Calculated properties

(001)-oriented anatase TiO2 after surface hydroxylation (4.7 × 10¹⁴ terminal OH groups/cm²), Ti atom (in ClHOTi; bonded to O and Cl, and to 2 O of the surface) of the adsorbed product of the step (O)2TiCl2* + H2O → (O)2TiCl(OH)* + HCl (earlier: TiCl4 binds at O-H and loses Cl as HCl, then the grafted group loses Cl as HCl to another O-H), adsorbed at a surface density of 0.78 × 10¹⁴ per cm²; r2SCAN ΔSCF on r2SCAN+rVV10 geometries (remark: its lab check passed, but had no case like this; the real surface's full reconstruction is left out; the product may have lower forms; less sure for a transition metal in a compound); ΔBE(Ti 2p3/2) vs. the substrate peak -0.46 eV; Ti 2p3/2 CLS in the initial-state approximation, relative to the substrate peak -1.05 eV; Ti 2p3/2 final-state shift vs. the substrate line 0.59 eV
amorphous indium-zinc oxide (1:5 In:Zn), O atom (neighbours In at 2.01 Å (which has 4 O), Zn at 2.01 Å (4 O), Zn at 2.12 Å (4 O), Zn at 2.27 Å (4 O); 2.29 Å from the defect) at an O vacancy (charge 0; the missing O was bonded to 1 In and 3 Zn; nearest metals Zn at 1.7 Å, Zn at 1.9 Å, Zn at 2.0 Å, In at 2.6 Å and Zn at 3.1 Å); r2SCAN with half a core hole (remark: such values missed their lab check; a learned potential made the glass; it may ionize in a larger cell); O K-edge onset energy relative to that of the same atom in the defect-free cell -0.72 eV; ΔE_centroid (O K-edge XAS, relative to the same atom without the defect) -0.65 eV